Simulation summary

r²SCAN+rVV10 run on GeCl4(ads) on clean Rh(111), coverage 1.01 per nm², reacted: split into Ge (on Rh) and 4 × Cl (on Rh), 4 Ge-Cl bonds opened finished: shortest Cl_ads–Rh_surf bond distance = 2.40 Å, shortest Ge_ads–Rh_surf bond distance = 2.35 Å